Computed values

We ran transition-state theory on rev-vdW-DF2//r²SCAN+rVV10 on Mo(CO)6 adsorbed on a full inhibitor layer of pivalic acid (bound by tBuCOOH + OH* → C5H9O2* + H2O; 2.8 per nm²) on a-SiO₂ with a surface OH coverage of 4.1 per nm² (1.45 nm² cell, gas at 10 Pa) (remark: not checked against measurements; one patch of a glass that a learned potential made; the slab has a lower form; with estimated vibrations) and found that its log10 of the equilibrium fractional coverage by the intact molecule at 250 °C, ignoring reactions is -8.8. We ran transition-state theory on optB88-vdW//r²SCAN+rVV10 on tricarbonyl(2,3-dimethylbutadiene)ruthenium adsorbed on a full inhibitor layer of acetic acid (bound by AcOH → C2H3O2* + ½ H2; 7.6 per nm²) on bare ruthenium(0001) (1.57 nm² cell, gas at 10 Pa) (remark: not checked against measurements; with estimated vibrations) and found that its log10 of the equilibrium fractional coverage by the intact molecule at 250 °C, ignoring reactions is -9.9.